Simulation summary

An H atom (of a hydroxyl; nearest O at 0.969 and 2.81 Å; its O has Ga at 1.94 Å (which has 5 O), Zn at 2.00 Å (4 O)) at interstitial H (charge -1; as a hydroxyl; nearest metals Ga at 2.4 Å, Zn at 2.5 Å, In at 3.1 Å, Ga at 3.4 Å and Zn at 3.7 Å) in a-InGaZnO (In:Ga:Zn = 1:3:2) was studied in HSE06 on r2SCAN geometries (remark: such values missed their lab check, which had only other elements; a learned potential made the glass; it may ionize in a larger cell; metals trap two of the electrons, and in HSE06 such forms are almost never as stable as charge +1), where its nuclear quadrupole coupling constant C_Q of ²H equals 0.296 MHz and its EFG tensor asymmetry equals 0.08. Within ωB97M-V//r2SCAN+rVV10, the reaction Zn(CH3)* + F* → Zn vacancy + ZnF(CH3)(g) at a top Zn atom (originally bonded to 5 F) on ZnF2(110) surface (1.65 nm² slab cell) (remark: not checked against measurements) is found to have an etch product desorption energy of 2.33 eV. Within HSE, a Si monovacancy near the interface between SiO2 and Si(110) (Δz = 1.0 Å into Si from interface 1, bonded to 1 O, 3 Si) (remark: one site in one model; one charge is only metastable; includes a wider rearrangement of the stack; this method missed its lab check) is found to have a (-1/-2) charge transition level above the Si VBM of 1.53 eV, a (-1/-2) charge transition level below the CBM of Si of -0.41 eV, a trap energy E_T − E_V for the -1/-2 transition, with respect to the a-SiO2 valence band of 5.07 eV and an E_C − E_t (-1/-2, a-SiO2) of 2.40 eV. Within r2SCAN on HSE06 geometries, a vacancy of Al next to a vacancy of O in θ-Al2O3 (space group C2/m) (charge 0, spin 1/2, on the Al site with 4 O at a mean 1.77 Å and the O site with 3 Al at a mean 1.83 Å, about Cs symmetry) is found to have a total spin population on the Al atoms of -0.01 electrons and a total spin population on the O atoms of 1.01 electrons. Within r2SCAN+rVV10, tetragonal (P42/nmc) ZrO2:In with In at a cation-site fraction of 6.25% and compensating V_O at an O-site fraction of 1.56% (epitaxially strained to the (111) plane of the polar phase at 0% biaxial strain, in its own lowest-energy orientation, single Zr30In2O63 SQS) (remark: not checked against measurements) is found to have an average ion-clamped dielectric constant ε_∞ of 5.05. One HF molecule in amorphous SiOCN with 11% H (modelled as Si40O40N18C10H14) (at one cell's lowest site, centred 1.89 Å from the nearest atom of the undisturbed glass, closest contact H to O 1.56 Å) was studied in r2SCAN on r2SCAN+rVV10 geometries (remark: not checked against measurements; the glass is a bond-switching model; for the intact gas, which may also react with the glass), where its solution energy E_sol (gas-phase reference, negative = bound) equals -0.62 eV. gaseous SnMe(OMe)3 was studied in PBE0-D3(BJ), where its Sn-C internuclear separation (center-ligand) equals 2.107 Å, its Sn-O internuclear separation (center-ligand) equals 1.961 Å, its central Sn atomic charge from intrinsic atomic orbitals equals 1.70 e and its net atomic charge of the central tin atom by Bader partitioning equals 2.22 e. Within PBE0-D3(BJ), the gas-phase reaction PhEt → cyclo[C(CHCH3)CHCHCHCHCH] + H (PhEt: ethylbenzene) (remark: not checked against measurements) is found to have a Δ_rH(298 K) of 347.5 kJ/mol and a reaction entropy at 298 K and 1 bar of 121 J/(mol K). Within RPBE ΔSCF on r2SCAN+rVV10 geometries, a C atom (in C4H4S; bonded to H and C, and to 3 Ru of the surface) of reacted thiophene (rearranged) on bare Ru(0001) surface (coverage = 0.99/nm2) (remark: not checked against measurements; other products may be lower) is found to have a core-level C 1s binding-energy shift (relative to C bonded to H, C and S in gaseous thiophene, after adding the adsorbate-free surface's work function) of -1.58 eV. Mo substituting for one Ti atom at a depth of 1.8 Å in Si-terminated C54 TiSi2(111) (indexed with a < b < c) was studied in rev-vdW-DF2 (remark: this method missed its lab check on pure metals; the clean surface is partly reconstructed), where its substitution energy of Mo for Ti relative to bulk Mo and bulk Ti equals 0.74 eV and its solute segregation energy (zero at the corresponding site 4.7 Å deep, negative where this site is more stable) equals 0.35 eV. Within ωB97M-V//ωB97X-D3(BJ), the gas-phase dissociation ZrHCl2⁻ → ZrCl2⁻ + H (remark: not checked against measurements; a ground state's spin is unsure) is found to have an energy of dissociation at 0 K of 2.86 eV. the gas-phase reaction Sr(NEt2)2 → Sr(NEt2) + NEt2 was studied in ωB97M(2)//PBE0-D3(BJ) (remark: not checked against measurements), where its bond strength as the dissociation enthalpy at T = 298 K equals 257.4 kJ/mol. Within r²SCAN, fluorine at an interstitial site in beta-gallia (lowest-energy state along the hop path) (remark: not checked against measurements) is found to have a trace of the relaxation volume tensor for q = -1, E_F at the VBM of 10.1 Å³ and a relaxation volume in charge state -1 with the Fermi level at the conduction band minimum of 2.9 Å³. an O vacancy near the interface of SiO2 on the polar faces of GaN (0.7 Å into the amorphous SiO2 from interface 1, the Ga face, (0001), of GaN against SiO2, total charge +2, reaction: H in the O vacancy + H on a nearby anion → the vacancy + H2) was studied in HSE (remark: one path at one site in one model; the reactants have a lower arrangement; not checked against measurements), where its barrier for the forward reaction equals 1.68 eV and its ΔE_rxn equals 0.72 eV. Within PBEsol on r2SCAN+rVV10 geometries, rutile TiO2 with 1 Ga for Ti and 1 interstitial Li in 8 formula units (lowest arrangement found, stress-free, space group P-1, the ideal rutile cell's axes a ≤ b) (remark: this method missed its lab check) is found to have a high-frequency dielectric constant along a of 6.39, a high-frequency dielectric constant along b of 6.66 and an ε^∞_cc of 7.75. Within RPBE ΔSCF on r2SCAN+rVV10 geometries, a surface Si atom (bonded to H, 4 Ni and Si; 0.1 Å above the adsorbate-free surface's top heavy atom) beside reacted HF (split into F (on Si) and H (on Si)) on clean (010)-oriented NiSi surface (Pnma convention, b shorter than a and c) (coverage = 0.89/nm2) (remark: its lab check passed, but had no case like this; the thin slab distorts; the surface is metastable, as it has a lower form; other products may be lower) is found to have a BE(Si 2p3/2) relative to the Fermi edge with single-line experimental calibration of 99.20 eV and a ΔE_B(Si 2p3/2) relative to the substrate line of -0.48 eV. An O atom (bonded to 1 In and 2 Ga; 2.90 Å from the defect) at interstitial H (charge +1; as a hydroxyl; nearest metals Ga at 2.4 Å, Ga at 2.5 Å, In at 2.5 Å, In at 2.6 Å and Ga at 3.1 Å) in amorphous InGaO_x (In/Ga = 1/1) was studied in r²SCAN (remark: not checked against measurements; a learned potential made the glass; without the cell's charged background, about 0.2 eV higher per unit of positive charge; with the core hole its sign may differ), where its initial-state O 1s binding energy relative to the average for oxygen in the defect-free film equals -0.39 eV and its initial-state oxygen 1s core-electron binding energy minus that of the same atom without the defect equals 0.03 eV. An O atom (bonded to 1 In and 3 Zn; 3.94 Å from the defect) at interstitial H (charge +1; as a hydroxyl; nearest metals Zn at 2.3 Å, In at 2.3 Å, Zn at 2.4 Å, Ga at 2.7 Å and Zn at 3.0 Å) in a-InGaZnO (In:Ga:Zn = 2:1:3) was studied in HSE06 on r2SCAN geometries (remark: such values missed their lab check; a learned potential made the glass), where its ¹⁷O quadrupole coupling C_Q (eQV_zz/h) equals -3.10 MHz. the wet-etch reaction in which liquid water breaks the Si-Si bond of silicon modeled as a Si(SiH3)2F-SiH3 cluster (alternative associative route rather than the lowest found, in neat water with 3 additional explicit waters) was studied in LC-ωPBE-D3(BJ)/SMD//B3LYP-D4 (remark: this method missed its lab check), where its Gibbs free energy barrier at 25 °C (largest rise from the reactants or any preceding minimum) equals 118.1 kJ/mol. Within r2SCAN molecular dynamics, the recoil ejection of Cl from the surface of α-cristobalite SiO2(101) with 4.9 single silanols per nm², then modified (added HCl: 0.6 per nm²) (6.793 eV Cl recoil perpendicular to and away from the surface, site 1.59 Å below the outermost atom, 1 Cl–Si surface bond, cell area 1.63 nm², 0 K, one run) is found to have a perpendicular kinetic energy E_⊥ of Cl at 8.79 fs of 5.61 eV, a perpendicular kinetic energy E_⊥ of Cl at 19.29 fs of 3.92 eV, a perpendicular kinetic energy E_⊥ of Cl at 31.29 fs of 2.66 eV, a perpendicular kinetic energy E_⊥ of Cl at 44.79 fs of 1.92 eV, a perpendicular kinetic energy E_⊥ of Cl at 61.29 fs of 1.43 eV and a perpendicular kinetic energy E_⊥ of Cl at 80.79 fs of 1.10 eV. the product complex of the gas-phase reaction HfCp2Cl2 + Si(NH2)3 → HfCp2Cl + SiCl(NH2)3 (doublet; second reactant: a molecular model of a K centre, which is a threefold Si with an unpaired electron; surface modeled: silicon nitride) was studied in PBE0-D3(BJ)//ωB97X-D3(BJ) (remark: not checked against measurements; strong spin-orbit coupling is left out), where its enthalpy change from the free reactants at 298 K equals -100.8 kJ/mol. Within HSE06 on r2SCAN+rVV10 geometries, zb-GaN:Y with Y on 8.33% of cation sites (zero stress, one Ga44Y4N48 special quasirandom structure (SQS)) (remark: not checked against measurements) is found to have a valence band offset relative to the wurtzite phase (anion-aligned) of -0.02 eV and an E_CBM − E_CBM(wurtzite), aligned at the anions of -0.15 eV. CH3 on the Al-terminated CuAl2(001) slab (θ phase, initial Cu adatom density 21.9 per nm²) (slab cell with a surface area of 1.46 nm²) was studied in rev-vdW-DF2 (remark: the surface itself rearranges; the layer rearranges into a lower form than its reference; the layer has a lower arrangement that the search missed; the layer is metastable), where its q_Bader(ads) equals -0.33 e, its Δφ on adsorption equals -0.05 eV and its highest harmonic vibrational frequency of the adsorbate equals 2930 cm^-1. CH3C(CH3)O/Mo(110) was studied in rev-vdW-DF2, where its zero-point energy change on adsorption (ΔZPE) equals 0 eV, its q_Bader(ads) equals -0.89 e, its adsorption-induced work function change at a coverage of one adsorbate per 1.12 nm² equals -0.54 eV and its highest harmonic vibrational frequency of the adsorbate equals 3021 cm^-1. A substitutional tantalum impurity in diamond cubic elemental silicon (electrically neutral, paramagnetic with 1 unpaired e⁻) was studied in r2SCAN + T-matrix and Boltzmann transport (remark: this method missed its lab check; leaves out scattering by the defect's spin or reorientation; rough, as it's largely extrapolated to long waves; rough, as its electronic state depends on the k-points; sensitive to a small gap between the defect's levels), where its phononic thermal conductivity at 300 K with 1 × 10²¹ defects per cubic centimetre equals 13.9 W/mK. P42/nmc-phase Hf0.5Zr0.5O2 with 3.12% Ge cation substitution and uncompensated vacancies on 3.12% of the O sites (zero stress, one Zr16Hf15GeO62 special quasirandom structure (SQS)) was studied in GGA-PBEsol (remark: not checked against measurements), where its short lattice constant of the pseudocubic cell equals 5.057 Å, its intermediate pseudocubic lattice parameter equals 5.060 Å and its pseudocubic long-axis length equals 5.170 Å. the gas-phase dissociation AlMe(SiH3) → AlMe + SiH3 was studied in ωB97M-V//ωB97X-D3(BJ) (remark: not checked against measurements), where its 0 K bond dissociation energy equals 1.32 eV. Within ωB97X-D3(BJ), gaseous RuMeF2⁺ (quintet, cation of: difluoro(methyl)ruthenium) (remark: a ground state's spin is unsure) is found to have a Ru Hirshfeld charge of 1.11 e, a sum of Hirshfeld atomic charges over the CH3 ligand of 0.26 e, a Hirshfeld charge q(F) per atom of -0.18 e, a Hirshfeld ρ_s(Ru) of 3.25, a Hirshfeld spin population on CH₃ of 0.18 and an unpaired spin population on each fluorine from Hirshfeld analysis of 0.28. Within rev-vdW-DF2, the surface dissociation step Ti(NH3)Cl3* + * → Ti(NH3)Cl2* + Cl* on N/Ti-terminated TiN(100) (remark: this method puts whole depositions too far uphill) is found to have a reaction energy at infinite separation of the adsorbed species of 0.80 eV. Within scalar-relativistic LDA, an isolated system of one neutral tungsten atom and one neutral mercury atom (for the lowest-energy unrestricted determinant found) (remark: unlike r2SCAN's) is found to have a net number of unpaired spins at a separation of 0.8 Å of 2 and a net number of unpaired spins at a separation of 2 Å of 4. C interstitial at the coincidence-site-lattice interface between RuAl(110) and Ta-terminated TaN(0001) with the WC structure (solute coverage 1 atom per 1.51 nm², 6:10 coincidence cell, 24.7° rotation, TaN strained 1.6% and -0.5%) was studied in r²SCAN (remark: this method missed its lab check; an idealized interface, with no sites tried inside the TaN; a lower, rearranged form isn't counted; the host has moments that may be an artifact; the conductor would break within itself first), where its free-surface minus interface segregation energy per solute atom (Rice-Wang, negative = embrittling), with the solute on the RuAl fracture surface equals 0.21 eV and its solute-induced change in the work of separation per unit area, with the solute left on the RuAl fracture surface equals 0.02 J m⁻². Within transition-state theory with Eckart tunneling on ωB97M-V//ωB97X-D3(BJ), the gas-phase insertion SiH2Cl2 + SiF2 → SiHCl2SiHF2 (remark: this method missed its lab check on rates; may be far slower at low pressure) is found to have a common logarithm of the limiting high-pressure reaction probability per collision at 100 °C of -22.0, a common logarithm of the limiting high-pressure reaction probability per collision at 200 °C of -18.5, a common logarithm of the limiting high-pressure reaction probability per collision at 300 °C of -16.1 and a common logarithm of the limiting high-pressure reaction probability per collision at 400 °C of -14.4.